Computed values

According to r2SCAN+rVV10, Rb$_2$BaNpS$_4$ in P2/m has a site moments (Np) of 2.95 μB.
At the r2SCAN level, CuAm$_2$(SO$_4$)$_2$(TeO$_3$)$_2$ in P$\bar{1}$ shows a site moments (Cu) of -0.69 μB and a site moments (Am) of 5.47 μB.
According to r2SCAN, Ca2CoNi2As3 in Immm has a site moments (Co) of 0.78 μB.
At the r2SCAN level, NpAm6O12 in R-3 shows a site moments (Np) of 1.57 μB and a site moments (Am) of 5.29 μB.
According to r2SCAN, V$_2$MnIr$_3$ in Cmmm has a site moments (V) of -1.02 μB and a site moments (Mn) of 3.38 μB.
According to r2SCAN, Sr4CuTi3O12 in Im-3m has a site moments (Cu) of 0.75 μB.
At the r2SCAN level, Y6Pt2S in P21/c shows a site moments (Pt) of 0.03 μB.
At the r2SCAN+U level, Cs$_2$KMnF$_6$ in I4/mmm shows a site moments (Mn) of 3.31 μB.
At the r2SCAN+rVV10 level, CsRb(O$_2$)Cl in Cm shows a site moments (O) of 0.32 μB.
At the r2SCAN+U level, AgCr$_2$O$_6$ in P$\bar{1}$ shows a site moments (Ag) of -0.04 μB.
According to r2SCAN+U, ZnTiW(PO4)3 in R3c has a site moments (Ti) of 0.10 μB and a site moments (W) of 1.38 μB.
At the r2SCAN level, La$_5$MgSn$_3$ in P6$_3$/mcm shows a site moments (Sn) of -0.07 μB.
At the r2SCAN+U level, TlCaVF6 in Imma shows a site moments (V) of 1.52 μB.
At the r2SCAN level, Li$_4$LaBi$_2$ in P4$_2$/mnm shows a site moments (Li) of 0.04 μB and a site moments (La) of 0.19 μB.
At the r2SCAN level, FeCo$_6$Ni$_5$ in Immm shows a site moments (Fe) of 2.98 μB.
According to r2SCAN, Sr8PdGa2 in C2/m has a site moments (Ga) of 0.04 μB.